Formula & Symmetry & System & Theory & Remark & Result \\
\hline
clean wurtzite ZnO(10-10) & - & ordered monolayer of the thiol C12H10S (R-SH → RS* + H*, R = biphenyl-4-yl, H* on a surface anion), molecular coverage 2.98 nm⁻², 1 per periodic cell & BEEF-vdW on rev-vdW-DF2 geometries & not checked against measurements & grafting energy per molecule from the vapour onto the ungrafted surface (favourable when negative) -2.36 eV \\
aqueous-phase oxidation of the silicon–germanium bond in Si(GeH3)3-GeH3 (a model cluster for SiGe) using H2O2 as the oxidant along with HF & - & extra explicit H2O: 3, etchant: 1 M and preassociated, oxidation: single-step & ωB97M-V/SMD//B3LYP-D4 & this method missed its lab check & ΔE_elec of the reactant complex vs. separated reactants -27.0 kJ/mol; electronic energy of the transition state relative to the separated reactants (Si-O forms, Ge-O forms, Si-Ge breaks, O-O breaks and 4 H transfers) 97.0 kJ/mol; product complex (PC) electronic energy relative to infinitely separated reactants -441.5 kJ/mol \\
a regular Ga-O bond near the interface of Al2O3 on GaN(0001) & - & 0.1 Å into the amorphous Al2O3 from interface 1, the Ga face, (0001), of GaN against Al2O3, total charge 0, reaction: among the atoms of Ga-O + HF, a step that breaks Ga-O, Al-F, O-H and Al-F and forms Ga-F, O-H, O-Al and O-Al & HSE06 + transition-state theory with a kT/h prefactor & one path at one site in one model; a more direct path may be much lower; not checked against measurements & log10(kf/s⁻¹) with zero-point energy correction at 125 °C -11.8; log10(kf/s⁻¹) with zero-point energy correction at 400 °C -1.5; log10 of the ZPE-corrected reverse rate constant in s⁻¹ at 125 °C 4.0; log10 of the ZPE-corrected reverse rate constant in s⁻¹ at 400 °C 7.9 \\
amorphous In-Ga-Zn-O (In:Ga:Zn = 10:1:1) & - & O atom (bonded to 4 In at 2.10 to 2.37 Å), pristine, quenched model 7 & r²SCAN & such values missed their lab check; a learned potential made the glass & nuclear quadrupole coupling constant C_Q of ¹⁷O 2.00 MHz; quadrupolar asymmetry 0.35 \\
wurtzite AlN & - & Tc incorporated on the Al sublattice (Tc_Al), charge -1, spin 5/2, about C3v symmetry, nucleus: Al with 4 N at 1.89 Å, 5.05 Å from the atom with the most spin & r2SCAN on HSE06 geometries & the isotropic part lacks core polarization & ²⁷Al isotropic hyperfine coupling constant 3.50 MHz; ²⁷Al anisotropic hyperfine constant b (A∥ = a + 2b) 0.35 MHz \\
Co_Ti substitutional defect at the (113) twin boundary in C54-type TiSi2 & - & on the Ti site 0.5 Å from the boundary plane, 1 solute atom per 0.72 nm², a < b < c setting & r²SCAN & not checked against measurements & impurity segregation energy with respect to a substitutional lattice site in bulk TiSi2 (negative if bound) -0.18 eV \\
transition state of the gas-phase protolysis Ru(CH3)Cp(CO)2 + CH3OH → Ru(CH3O)(CH3)(CO)2 + CpH & - & singlet-state reaction & ωB97X-D3(BJ) & - & forming H–C bond length 1.25 angstrom; BO_Mayer(H–C) of the forming bond 0.65 \\
monoclinic HfO2 & - & Nb–Zr defect pair (Nb_Hf–Zr_Hf), charge +1, atom: Zr with 7 O at 2.04 to 2.25 Å, part of the defect & r²SCAN & - & ground-state partial charge on zirconium from Bader analysis 2.67 e \\
(11-20) 180° domain wall in R3c LiNbO3 & - & Y-wall, -2% biaxial strain in the plane normal to the polar axis & HSE06 on r2SCAN+rVV10 geometries & not checked against measurements; may be too high, as this method prefers another route & energy barrier for domain-wall motion by one step, per unit area 43.2 mJ/m² \\
ligand-exchange pathway from GeCl4 + In(CH3)3 to GeCl3CH3 + In(CH3)2Cl in the gas phase & - & - & r2SCAN-D4//ωB97X-D3(BJ) & not checked against measurements & ΔHr(T = 298 K) -116.7 kJ/mol \\
H_O (one H on an O site) in amorphous In-Ga-Sn oxide with In:Ga:Sn = 4:1:1 & - & averaged over sites, Fermi level at EC, chemical potentials from ½O2 and ½H2 & HSE06 (relaxed in HSE06) & a learned potential made the glass; not checked against measurements & defect formation energy E^f[X^q] for q = +1 2.80 eV \\
cubic AlSc & Pm-3m, #221 & Si diffusion by exchange with a vacancy, starting from an Si_Sc–V_Sc pair, whose minimum-energy arrangement puts Si on the Al sublattice & PBEsol on r2SCAN geometries & the same calculation in r2SCAN missed its lab check; the whole cell distorts, so it may depend on the cell's size; may not be converged with the cell's size & diffusion activation energy at constant vacancy concentration 0.80 eV \\
gas-phase protolysis NbCp(CO)4 + HCl → NbCl(CO)4 + CpH & - & - & ωB97M-V//ωB97X-D3(BJ) & - & quantum tunnelling correction factor at 100 °C from the Eckart model for the highest transition state 1.1; quantum tunnelling correction factor at 200 °C from the Eckart model for the highest transition state 1; quantum tunnelling correction factor at 300 °C from the Eckart model for the highest transition state 1; quantum tunnelling correction factor at 400 °C from the Eckart model for the highest transition state 1 \\
amorphous indium gallium oxide with an atomic In:Ga ratio of 1:5 & - & Ga atom (bonded to 4 O; 3.88 Å from the defect) at interstitial H (charge -1; as H on metal; nearest metals Ga at 1.5 Å, Ga at 2.7 Å, Ga at 2.9 Å, In at 3.2 Å and Ga at 3.3 Å) & LAK on r2SCAN geometries & such values missed their lab check; a learned potential made the glass; usually not the lowest form at this charge; includes a lasting rearrangement of the glass & C_Q(⁷¹Ga) 17.5 MHz \\
amorphous In-Ga-Zn-O (In:Ga:Zn = 4:1:1) & - & O atom (of a hydroxyl; neighbours Zn at 2.10 Å (which has 4 O), In at 2.25 Å (5 O), In at 2.28 Å (6 O); H at 0.973 Å; 0.97 Å from the defect) at interstitial H (charge -1; as a hydroxyl; nearest metals Zn at 2.3 Å, In at 2.6 Å, In at 2.6 Å, Zn at 2.9 Å and In at 3.0 Å) & r2SCAN ΔSCF & a learned potential made the glass; it may ionize in a larger cell; metals trap two of the electrons, and in HSE06 such forms are almost never as stable as charge +1; without the cell's charged background, about 0.2 eV higher per unit of positive charge & O 1s XPS binding energy shift vs. the mean over O atoms in the defect-free film 1.59 eV \\
amorphous InGaZnO4 surface with 6.9 OH groups per nm² & - & band of the In-O stretch of OH bonded to Al and In (mixed with the bend of OH bonded to Al and In; the higher in wavenumber of 2 such; one mode per cell) at the reacting site before the step O-H* + O-AlMe2* → (O)2AlMe* + CH4 (earlier: AlMe3 monomer binds at O-H and loses Me as CH4), 1.2 nm² surface cell & GGA-PBEsol & not checked against measurements; one small patch, and a learned potential made the glass & integrated IR absorption intensity per cell, polarised along the surface normal 1.7 km/mol \\